First-principles data

hydroxylated monoclinic ZrO2 (-111) facet with 4.5 μ-OH groups per nm², surface Zr atom (bonded to 6 O, and to F of the adsorbate; 1.6 Å below the adsorbate-free surface's top heavy atom; one of 2 alike) beside intact adsorbed HfF4, surface coverage 0.75 nm⁻² by HSE06 ΔSCF on r2SCAN+rVV10 geometries (remark: its lab check passed, but had no case like this; its calibration, in a metal, may not carry over; a bond of the surface opens; less sure for a transition metal in a compound) => binding energy E_b of the zirconium 3d5/2 level with respect to the vacuum level of the surface without adsorbates (calibrated to one measured line) 186.22 eV